Computed values

- slab model of the orthorhombic Pca21 ZrO₂ (011) surface (free-standing, 12 cation layers), c as the polar axis, uptake of 3 H₂O per surface plus transfer of 1 H⁺ from the positive to the negative surface, cell area 38 Å²: r2SCAN+rVV10 (remark: not checked against measurements) surface energy (mean of both faces, relative to the crystal and free H2O at 0 K) -0.08 J/m2, energy relative to the bulk monoclinic (P21/c) phase and free H2O at 0 K 19.7 meV per cation, energy of the crystal that it was cut from relative to the bulk monoclinic (P21/c) phase 34.8 meV per cation
- a free-standing (001) film of 6 cation layers cut from antipolar orthorhombic (Pbca) HfO2, indexed on a 10.0 × 5.2 × 5.0 Å cell, at +1.5% biaxial strain, bare: PBEsol on r2SCAN+rVV10 geometries (remark: not checked against measurements) surface energy (mean of both faces, relative to the equally strained crystal) 1.82 J/m2, energy relative to the bulk monoclinic (P21/c) phase without strain 572.1 meV per cation, energy of the equally strained crystal that it was cut from relative to the bulk monoclinic (P21/c) phase without strain 63.8 meV per cation, magnitude of the difference between its faces' vacuum levels 0.00 eV
- slab model of the orthorhombic Pca21 Hf₀.₅Zr₀.₅O₂ (101) surface (free-standing, 8 cation layers), polar axis c, Hf and Zr in alternate planes, with 1 × (O replaced by N on the positive face and H⁺ added on the negative face) per 37 Å² cell: r2SCAN on r2SCAN+rVV10 geometries (remark: not checked against measurements) surface energy (mean of both faces, relative to the crystal and free NH3 and H2O at 0 K) 2.06 J/m2, energy relative to the bulk monoclinic (P21/c) phase and free NH3 and H2O at 0 K 645.4 meV per cation, energy of the crystal that it was cut from relative to the bulk monoclinic (P21/c) phase 54.6 meV per cation, energy change from the bare film (per pair of charges put on the faces, taking up NH3 and giving off H2O, negative if favorable) 0.490 eV
- NiAl (100) surface (#221), outer planes as cut: Al/Ni/Al/Ni at depths of 0.0/1.4/2.9/4.3 Å: r2SCAN+rVV10//rev-vdW-DF2 (remark: not checked against measurements) surface energy (at mid-range chemical potentials) 2.44 J/m2
- isolated TiO₂(112) slab of 6 cation layers cleaved from bulk anatase (I41/amd), 3 HF adsorbed on each surface per 29 Å² cell: LDA on r2SCAN+rVV10 geometries (remark: not checked against measurements) surface energy (mean of both faces, relative to the crystal and free HF at 0 K) -1.30 J/m2, energy change from the bare film (per HF taken up, negative if favorable) -1.450 eV
- Ta (310) surface (#229), stepped surface with (110) terraces, unreconstructed: LDA on rescaled PBEsol geometries (remark: not checked against measurements) surface energy 2.89 J/m2; vs measured: Ta (bcc, Im-3m): mean surface energy 2.8 J/m²
- substrate-free film of 7 cation planes cut parallel to (110) from a halite-type AlN crystal (Fm-3m), pristine surface: PBEsol on r2SCAN+rVV10 geometries (remark: not checked against measurements) surface energy (mean of both faces) 3.44 J/m2, energy relative to the bulk wurtzite (P63mc) phase 911.8 meV per cation, energy of the crystal that it was cut from relative to the bulk wurtzite (P63mc) phase 207.2 meV per cation, magnitude of the difference between its faces' vacuum levels 0.02 eV
- IrSi (Pnma), (110) surface, outer planes as cut: Ir2/Si/Si/Ir2 at depths of 0.0/0.5/0.9/1.4 Å, axes: 5.6 × 3.3 × 6.3 Å: RPBE//rev-vdW-DF2 (remark: not checked against measurements) surface energy (at mid-range chemical potentials) 2.07 J/m2
- substrate-free film of 8 cation planes cut parallel to (100) from a halite-type MgO crystal (Fm-3m), both in-plane lattice parameters strained by -2%, bare faces: one-shot HSE06 on r2SCAN+rVV10 orbitals and geometries (remark: not checked against measurements) surface energy (mean of both faces, relative to the equally strained crystal) 0.88 J/m2, energy relative to the bulk rock salt (Fm-3m) phase without strain 138.2 meV per cation, energy of the equally strained crystal that it was cut from relative to the bulk rock salt (Fm-3m) phase without strain 23.0 meV per cation
- Pt (Fm-3m), (111) surface, unreconstructed: RPBE on rescaled PBEsol geometries (remark: not checked against measurements) surface energy 1.27 J/m2; vs measured: Pt (Fm-3m): mean surface energy 2.28 J/m² (solid at melting point)
- freestanding (10-10)-oriented α-Al₂O₃ (corundum structure, R-3c) film 9 cation layers thick, indexed with a = 4.8 Å, b = 4.8 Å, c = 13.0 Å, no adsorbates: LDA on r2SCAN+rVV10 geometries (remark: not checked against measurements) surface energy (mean of both faces) 2.60 J/m2, energy relative to the bulk α (corundum, R-3c) phase 555.7 meV per cation, magnitude of the difference between its faces' vacuum levels 0.00 eV
- PtSi (Pnma), (111) surface, outer planes as cut: Pt/Si/Pt/Si2 at depths of 0.0/0.8/1.1/1.2 Å, axes: 5.7 × 3.6 × 6.0 Å: optB88-vdW//rev-vdW-DF2 (remark: not checked against measurements) surface energy 1.31 J/m2
- a free-standing (0001) film of 8 cation layers cut from layered hexagonal (P63/mmc) GaN, indexed on a 3.3 × 3.3 × 4.7 Å cell, bare: PBEsol on r2SCAN+rVV10 geometries (remark: not checked against measurements) surface energy (mean of both faces) 0.40 J/m2, energy relative to the bulk wurtzite (P63mc) phase 529.8 meV per cation, energy of the crystal that it was cut from relative to the bulk wurtzite (P63mc) phase 470.8 meV per cation, magnitude of the difference between its faces' vacuum levels 0.00 eV
- (100) slab in vacuum with 4 cation layers cleaved from bulk α-PbO₂-type SnO₂ (space group Pbcn), indexed with a = 4.7 Å, b = 5.7 Å, c = 5.2 Å, no adsorbates: r2SCAN+rVV10 (remark: not checked against measurements) surface energy (mean of both faces) 2.15 J/m2, energy relative to the bulk rutile (P42/mnm) phase 1044.2 meV per cation, energy of the crystal that it was cut from relative to the bulk rutile (P42/mnm) phase 41.3 meV per cation, magnitude of the difference between its faces' vacuum levels 0.00 eV
- Mo₃Si (211) surface (#223), outer planes as cut: Mo2Si2/Mo2/Mo2/Mo2Si2 at depths of 0.0/0.5/1.5/2.0 Å: r2SCAN+rVV10//rev-vdW-DF2 (remark: not checked against measurements) surface energy (at mid-range chemical potentials) 3.38 J/m2
- (001) slab in vacuum with 10 cation layers cleaved from bulk α-PbO₂-type GeO₂ (space group Pbcn), indexed with a = 4.3 Å, b = 5.3 Å, c = 4.8 Å, no adsorbates: r2SCAN on r2SCAN+rVV10 geometries (remark: not checked against measurements) surface energy (mean of both faces) 1.57 J/m2, energy relative to the bulk rutile (P42/mnm) phase 333.6 meV per cation, energy of the crystal that it was cut from relative to the bulk rutile (P42/mnm) phase 108.8 meV per cation, magnitude of the difference between its faces' vacuum levels 0.00 eV